Crystal  Symmetry  Case  Method  Remark  Result
beta-B3Si  -  -  DFT-r2SCAN  -  hole effective mass in the Fröhlich model 0.83 m_0; Fröhlich effective mass for electrons 0.53 m_0
zincospiroffite (O8Te3Zn2)  -  temp. 300 K  DFT-r2SCAN  -  frequency below which phonons contribute 50% of κL 40 cm⁻¹; frequency below which phonons contribute 90% of κL 221 cm⁻¹
orthorhombic Sr2ZnP2 (strontium zinc phosphide)  Cmc21  -  r2SCAN+rVV10 and r2SCAN  -  elastic tensor component C44 27.3 GPa; elastic tensor component C55 43.1 GPa; elastic tensor component C66 42.0 GPa
monoclinic Ba2ZnBiP (barium zinc bismuth phosphide)  P21/m  -  r2SCAN+rVV10  -  maximum phonon frequency 368 cm⁻¹; highest Γ-point LO phonon wavenumber 368 cm⁻¹; mean phonon frequency 117 cm⁻¹; TD derived from the average phonon frequency 224 K; width of the largest phonon bandgap 111 cm⁻¹; energy of zero-point lattice vibrations 21.7 meV per atom
monoclinic Na3NbO4 (sodium niobium oxide)  C2/m  temp. 300 K  DFT-r2SCAN  -  size of cubic forces relative to harmonic forces in per cent for classical thermal motion 17; percentage contribution of four-phonon processes to the scattering of heat-carrying phonons 17; off-diagonal contribution to lattice thermal conductivity in percent 28
monoclinic AgMn3O8 (silver manganese oxide)  C2/m  temp. 600 K  r2SCAN+U  -  size of cubic forces relative to harmonic forces in per cent for classical thermal motion 25; percentage contribution of four-phonon processes to the scattering of heat-carrying phonons 19; off-diagonal contribution to lattice thermal conductivity in percent 23
tetragonal Ag2ScInS4 (silver scandium indium sulfide)  I-4  temp. 300 K  DFT-r2SCAN  -  lattice thermal conductivity along the a axis within a single 100 nm grain 0.50 W/mK; lattice contribution to the thermal conductivity along b within one grain of size 100 nm 0.50 W/mK; lattice contribution to the thermal conductivity along c within one grain of size 100 nm 0.45 W/mK
orthorhombic BF4Ga  Pnma  holes  r2SCAN + SOC  The holes are so heavy that they may hop rather than move in bands, which the calculation assumes  900 K Seebeck coefficient when doped to 1e+18 carriers per cubic centimeter 873 μV/K; 900 K Seebeck coefficient when doped to 1e+19 carriers per cubic centimeter 674 μV/K; 900 K Seebeck coefficient when doped to 1e+20 carriers per cubic centimeter 476 μV/K; 900 K Seebeck coefficient when doped to 1e+21 carriers per cubic centimeter 278 μV/K
rhombohedral MgAl2S4 (magnesium aluminum sulfide)  R-3m  -  r2SCAN and r2SCAN+rVV10  -  electronic dielectric constant 4.48; lattice contribution to the permittivity ε_latt 3.22; optical index n 2.12; birefringence Δn 0.053; sub-bandgap reflectance 0.128; αe 18.4 Å³ per formula unit
tetragonal Sr-Ir-In compound SrIr2In2  I4/mmm  -  DFT-r2SCAN  -  superconducting Tc for a Coulomb pseudopotential of 0.10 0.00 K; superconducting Tc for a Coulomb pseudopotential of 0.16 0.00 K
monoclinic BS3Sn  P21/c  n-type conduction  r2SCAN + SOC  -  600 K Seebeck coefficient when doped to 1e+18 carriers per cubic centimeter -618 μV/K; 600 K Seebeck coefficient when doped to 1e+19 carriers per cubic centimeter -421 μV/K; 600 K Seebeck coefficient when doped to 1e+20 carriers per cubic centimeter -232 μV/K; 600 K Seebeck coefficient when doped to 1e+21 carriers per cubic centimeter -81 μV/K
Sc2V4O9  P2/c  -  r2SCAN+U  -  ΔE_hull 36 meV per atom; calculated density 4.54 g/cm³